{"compound": "Mn3FeGe4", "space_group": "R3, rhombohedral", "method": "DFT-r2SCAN", "shear modulus of elasticity [GPa]": 58, "Young modulus [GPa]": 144}